We ran HSE on NaLiW2N2F8 (P1) and found that its theoretical smallest direct gap is 4.13 eV.